DFT results

DFT-r2SCAN predicts that Rb4Nb2Si8O23 in P-1 has an ωLO,max of 1204 cm-1.
DFT-r2SCAN predicts that NaAgO in I4/mmm has a mean phonon frequency ⟨ω⟩ for Na atoms of 206 cm-1, a mean phonon frequency ⟨ω⟩ for Ag atoms of 112 cm-1 and a mean phonon frequency ⟨ω⟩ for O atoms of 394 cm-1.
DFT-r2SCAN predicts that coesite (silica) (absolute temperature 600 K) has a lattice contribution to the thermal conductivity of 4.4 W/mK, a κL (isotopically pure) of 4.4 W/mK, a phonon thermal conductivity κph in grains of size 100 nm of 3.8 W/mK, a thermal diffusivity of the lattice of 1.5 mm²/s, an isochoric heat capacity per unit volume of 3.01 MJ/(m³ K) and a heat-capacity-weighted anharmonic linewidth (% of frequency) of 2.9.
r2SCAN+SOC gives positive charge carriers (holes) in LiSi2B in P4_2/nmc a Seebeck coefficient S at T = 900 K and doping concentration 1e+18 cm⁻³ of 554 μV/K, a Seebeck coefficient S at T = 900 K and doping concentration 1e+19 cm⁻³ of 365 μV/K, a Seebeck coefficient S at T = 900 K and doping concentration 1e+20 cm⁻³ of 222 μV/K and a Seebeck coefficient S at T = 900 K and doping concentration 1e+21 cm⁻³ of 147 μV/K.